When 4H-SiC (space group P63mc) (initial structure: P63mc, variant 1) is calculated with GFN1-xTB (tight binding), the energy relative to the P3m1 structure is 9.04 meV/atom.